Calculated properties

| Formula | Space group | Theory | Result |
|---|---|---|---|
| ordered In$_{0.25}$Ga$_{0.5}$Al$_{0.25}$P | No. 8 | DFT (PBE) | atomic volume 22.1 Å³ per atom |
| TlCaBr$_3$ | No. 221 | GW (G₀W₀@LDA) | calculated lowest direct bandgap 5.518 eV |